Computed values

IrMo gate on hafnium oxide by DFT (r2SCAN) (remark: a learned potential made the glass) → vacuum work function of the separated metal slab 4.25 eV, rigid work of separation 2.70 J m-2
Im-3m Mo(111) on Pnma BaSi2O5(100) by r2SCAN+rVV10 with HSE06 band edges (remark: this method failed a lab check: a barrier's change between two metals on one substrate) → electron Schottky barrier 1.44 eV, hole Schottky barrier 5.24 eV
Bi(0001) on ZnF2(110) (rutile structure) by r2SCAN+rVV10 → equilibrium interfacial distance d$_0$ 2.32 angstrom
erbium arsenide (100)/Co$_2$FeGa (110), lattice match 2 by r2SCAN+rVV10 → interface separation energy 1.97 J m-2, shortest nearest-neighbour distance across the interface 2.40 angstrom, work function of ErAs minus that of Co$_2$FeGa -0.632 eV
P4/nmm CaHI(001) on Fm-3m PbSe(100) by r2SCAN+rVV10 → interface separation energy 0.260 J m-2, shortest nearest-neighbour distance across the interface 3.68 angstrom, interface dipole Δ -0.0354 eV
zirconium (0001) contact to lithium selenide (111) by r2SCAN+rVV10 with HSE06 band edges (remark: this method failed a lab check: a barrier's change between two metals on one substrate) → electron Schottky barrier 0.643 eV, hole Schottky barrier 3.03 eV
monoclinic TiNb$_2$C$_2$ (C2/c) by DFT (r2SCAN) → calculated band gap 0.00 eV
1L-WSi$_2$N$_4$/1L-platinum ditelluride by HSE06 with r2SCAN's spin-orbit shift → calculated band gap E$_g$ of PtTe$_2$ 0.646 eV, calculated band gap E$_g$ of WSi$_2$N$_4$ 2.73 eV